crystal; symmetry; system; functional; remark; result
a-InGaZnO4 (low density, 4.75 g/cc); -; "O atom (bonded to 1 In and 2 Ga; 3.15 Å from the defect) at interstitial H (charge -1; as a hydroxyl; nearest metals Zn at 2.4 Å, Zn at 2.4 Å, Zn at 2.5 Å, Zn at 2.5 Å and Ga at 2.6 Å)"; LAK on r2SCAN geometries; "such values missed their lab check; a learned potential made the glass; it may ionize in a larger cell; metals trap two of the electrons, and in HSE06 such forms are almost never as stable as charge +1"; NQCC C_Q for ¹⁷O 3.69 MHz
4H-polytype SiC, (000-1) surface with bilayer steps, remaining dangling bonds terminated by H; -; "reaction SiCl2(g) → SiCl2* (addition to dangling bonds; the Si atom bridges the two sites) at two neighbouring atoms of a step's edge (bare Si and bare Si), surface cell area 2.62 nm²"; HSE06-D3(BJ)//r2SCAN+rVV10; "not checked against measurements; a structure isn't fully relaxed; its electronic state is in doubt"; overall reaction energy, from the separated reactants to the product -3.78 eV
gaseous PO2F⁺; -; doublet, cation of: fluorodioxophosphorus; ωB97X-D3(BJ); -; "Hirshfeld partial charge on phosphorus 0.94 e; lowest Hirshfeld (stockholder) charge at any one oxygen centre -0.11 e; maximum Hirshfeld partial charge among the O atoms 0.10 e; Hirshfeld partial charge on fluorine 0.07 e; Hirshfeld spin density on P 0.03; lowest spin population on an individual oxygen atom from Hirshfeld analysis 0.11"
α-quartz SiO2; P3221; Mg on Si's site next to Sn on Si's site, net spin 2 μB at charge +2 and 1 μB at charge +1, in a metastable form at charge +1; DD-r2SCAN; "it has rearranged away from the named sites; the same atoms are lower as another defect"; "ΔQ (+2/+1) 2.85 amu^½ Å; largest atom displacement on changing charge state, +2/+1 0.29 Å"
aqueous etch step in which water, assisted by H3PO4, cleaves the Si-Si bond of the Si cluster model Si(SiH3)(OH)2-SiH3; -; direct mechanism with no adduct intermediate, 3 additional explicit waters, etchant concentration 1 mol/L; ωB97M-V/SMD//B3LYP-D4; this method missed its lab check; "Gibbs free energy of association of the separated reactants into the reactant complex at 25 °C 17.4 kJ mol⁻¹; G_rel of TS1 (Si-O formation, Si-Si scission, H transfer, T = 25 °C, isolated reactants as zero) 93.5 kJ mol⁻¹; Gibbs free energy of the intermediate (bond cleaved, new group on the central atom) relative to the separated reactants at 25 °C 85.1 kJ mol⁻¹; TS2 free energy vs. free reactants (3 H transfers, 25 °C) 92.3 kJ mol⁻¹; Gibbs free energy of the product complex relative to the separated reactants at 25 °C -98.3 kJ mol⁻¹"
gaseous AgCl(CNMe); -; name: chloro(methyl isocyanide)silver; CCSD(T)//ωB97X-D3(BJ); not checked against measurements; "vertical ionization potential 9.17 eV; adiabatic IE 9.14 eV; EA_adiab 0.58 eV; anion vertical detachment energy 1.65 eV"
rhombohedral molybdenum(IV) sulfide; -; C(Mo) center; r2SCAN+rVV10 with HSE06 band edges; such peaks were too low in GaN; free-to-bound emission peak (radiative electron capture, initial q = 0) 0.79 eV
Ru(0001), with a full layer of H in fcc hollows; -; "surface Ru atom (bonded to 2 H and 9 Ru, and to Sn of the adsorbate; 0.1 Å above the adsorbate-free surface's top heavy atom) beside reacted Sn(NMe2)4 (split into C6H18N3Sn (on Ru) and C2H7N (with H from the slab, with no bond to the surface)), coverage 0.99 per nm²"; r2SCAN ΔSCF on r2SCAN+rVV10 geometries; "its lab check passed, but had no case like this; other products may be lower"; "Ru 3d5/2 binding energy (referenced to the Fermi level, calibrated to one measured line) 279.79 eV; Ru 3d5/2 BE shift from the substrate signal -0.20 eV; initial-state contribution to the Ru 3d5/2 core-level shift relative to the substrate peak -0.22 eV; final-state (screening) contribution to the Ru 3d5/2 binding energy shift from the substrate line 0.02 eV"
pre-reaction complex of the gas-phase ligand exchange SiHCl3 + AlI3 → SiCl3I + AlHI2; -; singlet state; PW6B95-D3(BJ)//ωB97X-D3(BJ); not checked against measurements; enthalpy change from the free reactants at 298 K -32.6 kJ mol⁻¹
Pca2₁ HfO2 with 3.12% Mg on cation sites, compensated by vacancies on 1.56% of O sites; -; (001) film, equibiaxial strain +3%, one SQS realization, cell contents Hf31MgO63; r2SCAN+rVV10; -; "calculated density 9.851 g/cm³; effective frequency of the polar phonons 271 cm⁻¹"
amorphous Al2O3 surface bearing 7.2 OH groups per nm²; -; "WF6 adsorbed on a full inhibitor layer of bis(dimethylamino)dimethylsilane (bound by SiMe2(NMe2)2 + H* → SiC4H12N* + C2H7N; 1.8 per nm²), supercell area 1.11 nm², p_gas = 10 Pa"; transition-state theory on rev-vdW-DF2//r2SCAN+rVV10; "not checked against measurements; one patch of a glass that a learned potential made; the slab has a lower form; with estimated vibrations"; log10 θeq of the intact molecule at 400 °C, neglecting reactions -10.2
otherwise H-covered Si(110); -; reaction GaCl3(g) → GaCl2* + Cl* (dissociative adsorption) at two bonded surface atoms (bare Si and bare Si), 1.25 nm² cell; HSE06-D3(BJ)//r2SCAN+rVV10 with a ωB97M-V cluster correction; not checked against measurements; overall reaction energy, from the separated reactants to the product -2.96 eV
Mn + Te system (two neutral atoms in free space); -; lowest state found, referenced to the free atoms; scalar-relativistic Hartree-Fock; not checked against measurements; E_int at R = 2.2 Å 0.345 eV
O + Sb system (two neutral atoms in free space); -; lowest state found, referenced to the free atoms; scalar-relativistic PBE0; not checked against measurements; "E_int at R = 1.1 Å 39.54 eV; E_int at R = 1.2 Å 21.39 eV; E_int at R = 1.3 Å 10.09 eV; E_int at R = 1.4 Å 3.288 eV; E_int at R = 1.5 Å -0.634 eV; E_int at R = 1.6 Å -2.735 eV"
HI adsorbed on Co/Si-terminated CoSi2(110); -; -; detailed balance with unit sticking on rev-vdW-DF2; "this method missed its lab check on binding energies; some starts fell apart, so it may be short-lived"; "log10 k_des (s⁻¹) at 200 °C 9.4; log10 k_des (s⁻¹) at 300 °C 10.3; log10 k_des (s⁻¹) at 400 °C 10.8"
gas-phase dissociation B(OMe)3 → B(OMe)2 + OCH3; -; -; PBE0-D3(BJ)//ωB97X-D3(BJ); not checked against measurements; BDE at 0 K 5.49 eV